Calculated properties

Q: What does r2SCAN meta-GGA give for Li substituting for Ga (4-fold site) in Sr2Pt4Ga3Bi (space group C222) (1 in 9)?
A: The density of states within about 0.4 eV of the Fermi level is 0.424 states/eV per atom.

Q: What does GGA-PBEsol give for Vac_Co⁰ in orthorhombic calcium cobalt copper nitride Ca2CoCuN2 (space group #47) (cell size N_atoms = 24) (remark: doubtful: the moment doesn't fit the electron count, so bands are partly filled on this k-mesh)?
A: The density of states within about 0.4 eV of the Fermi level is 0.432 states/eV per atom, the spin polarisation near the Fermi level is 24.67 %, the net spin moment of the cell is 1.107 μB and the largest spin moment on one atom is 0.796 μB.